Calculated properties

rev-vdW-DF2 predicts that gaseous Be2Cl4 in the saturated vapor over solid BeCl2 (chain structure, space group Ibam, 2 formula units per primitive cell) (remark: this method missed its lab check on differences between like compounds; melting and decomposition are ignored; this functional's sublimation energies depend on the pseudopotentials) has a mole fraction (at the temperature where the vapor pressure is 1 Torr) of 0.15.
harmonic transition-state theory on RPBE//rev-vdW-DF2 predicts that the reaction W(CH3)2* → W(CH2)(CH3)* + H* on Si-terminated tetragonal WSi2(112) (remark: the barrier may be too low, as DFT didn't follow the whole path) has a log10 of the forward rate constant in s⁻¹ (200 °C) of 6.9, a log10 of the forward rate constant in s⁻¹ (300 °C) of 8.0, a log10 of the forward rate constant in s⁻¹ (400 °C) of 8.8 and a log10 of the backward rate constant in s⁻¹ (300 °C, per site at unit coverages) of 4.0.
r2SCAN molecular dynamics predicts that the recoil ejection of OH from the surface of β-Si3N4(0001) slab carrying 6.0 OH and 6.0 NH per square nanometer (kick along the outward normal to the group OH as a whole, which has 1 O-Si bond to the surface and whose O is outermost, 1.50 nm² cell at 0 K, one trajectory after a recoil of 7.048 eV) has a magnetic moment within the OH's atomic spheres (at 6.14 fs) of 0.00 μB, a magnetic moment within the OH's atomic spheres (at 12.84 fs) of 0.00 μB, a magnetic moment within the OH's atomic spheres (at 22.07 fs) of 0.00 μB, a magnetic moment within the OH's atomic spheres (at 35.57 fs) of 0.56 μB and a magnetic moment within the OH's atomic spheres (at 52.07 fs) of 0.65 μB.
r2SCAN+rVV10 gives tetrakis(tert-butoxo)hafnium adsorbed on a full inhibitor layer of bis(dimethylamino)dimethylsilane (bound by SiMe2(NMe2)2 → SiC6H17N2* + ½ H2; 1.9 per nm²), less one molecule per cell, on clean (0001) facet of Ru (1.57 nm² cell) a shortest distance from the molecule's H to the surface's Ru of 2.71 Å, a height of the precursor's Hf above the undisturbed layer's top heavy atom of 2.0 Å and a net Bader charge of the adsorbed molecule of -0.11 e.
r2SCAN+rVV10 on rescaled r2SCAN geometries gives one S atom captured by the Ti monovacancy in TiN (space group Fm-3m) (S next to 2 N, including the vacancy's formation, S taken from H2S with release of H2, removed Ti referred to the pure element) (remark: not checked against measurements) a solution energy (without zero-point energy) of 8.44 eV and a solution energy (with zero-point energy from r2SCAN) of 8.37 eV.
optB88-vdW//rev-vdW-DF2 predicts that atomic H adsorbed on Ir(111) precovered with 15.5 Si per nm² (1.61 nm² cell) (remark: the same calculation in rev-vdW-DF2 missed its lab check on clean surfaces) has a formation energy (against H2(g)) of -0.02 eV.
HSE06//r2SCAN+rVV10 predicts that the removal of one surface atom as H2O(g) on rearranged form of hydroxylated hexagonal La2O3(0001), with OH, after adsorbing 5.0 HCl per nm² (1.20 nm² cell) (remark: not checked against measurements; a rebuilt layer, which a real surface needn't reach; an upper bound) has a removal energy (at the easiest site found, with any ligands taken from the surface) of 1.29 eV.
RPBE + harmonic transition-state theory on rescaled rev-vdW-DF2 geometries and vibrations predicts that inward diffusion of O at the Si-terminated CoSi2(111) surface (2.0 O atoms/nm², from its most stable site up to 2.58 Å deep to that 2.58 to 5.16 Å deep) (remark: not checked against measurements; the thin clean slab is slightly more stable with its upper planes slid) has a log10 of the rate constant in s⁻¹ (200 °C) of 5.0, a log10 of the rate constant in s⁻¹ (300 °C) of 6.4 and a log10 of the rate constant in s⁻¹ (400 °C) of 7.4.
ωB97X-D3(BJ) gives the gas-phase reaction Ir(acac) + H2 → IrH2(acac) (acac: acetylacetonate) a Hirshfeld charge on the Ir in the first reactant of 0.05 e, a H-H distance (reacting bond in the second reactant) of 0.76 Å and a H-H Mayer bond order (reacting bond in the second reactant) of 1.00.
harmonic transition-state theory on r2SCAN+rVV10//rev-vdW-DF2 gives the reaction HCl* → Cl* + H* on Si-terminated tetragonal MoSi2(112) precovered with 3.2 Cl per nm² (1.24 nm² cell) (remark: the same calculation in rev-vdW-DF2 missed its lab check on clean surfaces' barriers; any barrier to entering the layer is left out) a log10 of the reaction probability per collision from the gas (300 °C, if the layer doesn't block it) of -1.5.
r2SCAN + defect scattering theory gives off-center B on the Ta site in TaSi2 (space group P6222) (remark: not checked against measurements) a residual resistivity in the dilute limit (averaged over directions) of 62.6 μΩ cm per at.%, a residual resistivity in the dilute limit (along a) of 76.2 μΩ cm per at.% and a residual resistivity in the dilute limit (along c) of 35.5 μΩ cm per at.%.
ωB97M-V//ωB97X-D3(BJ) gives the removal of one bromine atom from an isolated BBr2 molecule to leave BBr (remark: not checked against measurements) a bond dissociation energy at 0 K of 2.62 eV.
HSE06 on r2SCAN geometries gives an O atom (bonded to 2 In and 2 Zn; 3.50 Å from the defect) at interstitial H (charge +1; as a hydroxyl; nearest metals Zn at 2.2 Å, Zn at 2.6 Å, In at 2.6 Å, In at 2.7 Å and In at 2.8 Å) in amorphous In-Ga-Zn oxide (In:Ga:Zn = 4:2:3) (remark: such values missed their lab check; a learned potential made the glass) a quadrupole coupling C_Q of ¹⁷O of 1.64 MHz.
optB88-vdW//rev-vdW-DF2 predicts that the reaction TiCpCl3* → TiCpCl2* + Cl* on Al-terminated Al3Ti(110) (remark: this method puts whole depositions too far uphill) has a reaction energy (each species adsorbed separately) of -0.75 eV.
r2SCAN-D4/SMD//B3LYP-D4 gives the aqueous cleavage of the Si-O bond of Si(CH3)3-OSi(OH)3 (a cluster model of a silylated oxide or low-k film) by two HF (3 further explicit waters, etchant at 1 mol/L, its parts already together, direct path with no adduct) (remark: this method missed its lab check) a Gibbs energy barrier at 25 °C (largest rise from the reactants or any minimum reached first) of 86.8 kJ/mol and a log10 of the Eyring rate per bond in s⁻¹ (25 °C, 1 mol/L of preassociated etchant) of -2.4.
optB88-vdW//rev-vdW-DF2 gives the reaction CH3CO* → CH3C* + O* on Ni(111) (remark: the same calculation in rev-vdW-DF2 missed its lab check) an activation barrier from the adsorbed reactant of 0.96 eV.
r2SCAN predicts that a B(Ga)-Vac(Ga) pair in wurtzite GaN (space group P63mc) (net spin 1 μB at charge +2 and 0 μB at charge +1, in a metastable form at charge +1) (remark: the same atoms are lower as another defect; the spin is unsure; may be a broken-symmetry spin state; one charge would lose its carrier to a band; from an extrapolated curve; such values missed their lab check) has a relaxation energy (charge +2, from the geometry of charge +1) of 0.48 eV and a Huang Rhys factor (charge +2, from the geometry of charge +1) of 12.
r2SCAN gives As on Al's site in AlSb (space group F-43m) (neutral) a displacement of As from the lattice site of 0.02 Å.
ωB97M-V//r2SCAN+rVV10 predicts that acetone adsorbed on hydroxylated monoclinic HfO2(-111), with 2.3 terminal OH and 2.3 bridging OH per nm² (coverage 0.76 per nm², intact) (remark: not checked against measurements; a bond of the surface opens) has an adsorption energy (negative if bound) of -1.36 eV.
rev-vdW-DF2 gives Al(hfac) adsorbed on Cu(111) (hfac: hexafluoroacetylacetonate) a net Bader charge on the adsorbate of 0.71 e, a work function change on adsorption (one adsorbate per 1.41 nm²) of -0.20 eV and a highest harmonic wavenumber of the adsorbate of 3163 cm-1.
rev-vdW-DF2 gives In_Sn defect in a free-standing 1T-SnSe2 monolayer a most stable charge with Fermi level in mid gap of -1 e.
r2SCAN+rVV10 predicts that the etch step (*Ge)GeF3 + HF(g) → *GeH + GeF4(g) (HF breaking the last Ge-Ge back bond; once the site has reacted with 2 HF) on Ge(111), with one H on each top Ge atom (1.25 nm² cell) (remark: may include the relief of strain in an etched pit; other bonds change too; the product probably lies well above its usual form) has a length of the new Ge-H bond in the product of 1.81 Å.
r2SCAN+rVV10//rev-vdW-DF2 predicts that the reaction CCHCHCHCHCC* + O* → CCCHCHCHCC* + OH* on Mo(110) (remark: not checked against measurements) has a reaction energy (each species adsorbed separately) of 0.95 eV.
HSE06-D3//r2SCAN+rVV10 gives AlMe2(OiPr) adsorbed on 4H-SiC(0001), with one OH on each top Si atom (coverage 1.02 per nm², intact) (remark: not checked against measurements; an idealized termination; counts from the monomer, though the vapour can be largely dimers) an adsorption energy (negative if bound) of -1.46 eV.
HSE06-D3//r2SCAN+rVV10 gives HF on hydroxylated β-Ga2O3(010) (5.8 terminal and 5.8 bridging OH per nm²) (coverage 0.73 per nm², reacted: split into F (on Ga) and OH2 (with OH from the surface, unbound), 1 F-H bond opened) (remark: not checked against measurements; other products may be lower) a reactive adsorption energy from the gas (negative if exothermic) of -1.06 eV.
r2SCAN predicts that an extra Ru atom in organosilicate glass (SiCOH) with CH2 as a quarter of its bridges (charge +1, mean over cells' lowest sites) (remark: this method missed its lab check; the glass is a bond-switching model) has a distance from Ru to its nearest atom of 2.31 Å.
HSE06-D3(BJ)//r2SCAN+rVV10 gives an inhibitor layer of trichloro(propyl)silane (bound by Si(nPr)Cl3 + H* → SiC3H7Cl2* + HCl) on amorphous SiO2 surface bearing 4.1 OH groups per nm² (1.45 nm² cell) (remark: r2SCAN+rVV10 missed its lab check on layers' densities and losses; one patch of a glass that a learned potential made; the slab has a lower form; this layer may not form) a reaction energy per added molecule (from 0 to 0.7 per nm²) of -0.81 eV, a reaction energy per added molecule (from 0.7 to 1.4 per nm²) of -0.61 eV, a reaction energy per added molecule (from 1.4 to 2.1 per nm²) of -0.59 eV, a reaction energy per added molecule (from 2.1 to 2.8 per nm²) of -0.25 eV and a reaction energy per added molecule (from 2.8 to 3.4 per nm²) of 0.06 eV.
ωB97X-D3(BJ) gives gaseous SnF4(NMe3)⁻ (doublet, anion of: tetrafluoro(trimethylamine)tin) a shortest Sn-F distance (center to ligand) of 1.969 Å, a longest Sn-F distance (center to ligand) of 2.044 Å, a Sn-N distance of 2.581 Å, a smallest F-Sn-F angle of 93 degrees, a largest F-Sn-F angle of 162 degrees and a smallest F-Sn-N angle of 78 degrees.
r2SCAN+rVV10 gives H2O adsorbed on fluorinated monoclinic ZrO2(001), with 7.5 bridging F per nm² (coverage 0.93 per nm², intact) a net Bader charge on the adsorbate of 0.05 e and a vacuum level shift on adsorption of -0.42 eV.
r2SCAN-D4//PBE0-D3(BJ) gives the gas-phase reaction InMe2(nBu) → InHMe2 + C4H8 (C4H8: 1-butene) (remark: not checked against measurements) an activation enthalpy at 298 K (one step) of 123.8 kJ/mol.
r2SCAN predicts that an O atom (bonded to 1 In and 3 Ga; 2.81 Å from the defect) at an O vacancy (charge 0; the missing O was bonded to 3 Ga; nearest metals Ga at 1.5 Å, Ga at 1.6 Å, Ga at 2.3 Å, In at 3.1 Å and Ga at 3.4 Å) in a-InGaO (In:Ga = 1:5) (remark: such values missed their lab check; a learned potential made the glass) has a quadrupole coupling C_Q of ¹⁷O of -0.81 MHz and a field-gradient asymmetry η of 0.54.
r2SCAN gives a near-interfacial N-DB (backed by 2 Si, H added) in the Si3N4/Si(001) stack (3.1 Å into the amorphous Si3N4 from interface 1) (remark: one site in one model; a lower structure may be missing; not checked against measurements) a binding energy (positive if bound) relative to a free H atom (Fermi level at the VBM of Si) of 4.29 eV, a binding energy (positive if bound) relative to a free H atom (Fermi level at mid-gap of Si) of 3.91 eV and a binding energy (positive if bound) relative to a free H atom (Fermi level at the CBM of Si) of 3.53 eV.